Calculated properties

ScZn₃AlO₆ in R3m, (112̄0) plane strained biaxially by -0.75% / SevenNet-0 (machine-learned potential) / strain energy: 0.941 meV atom⁻¹ / direction-averaged in-plane stress σ_ip (positive for tension): -1.717 GPa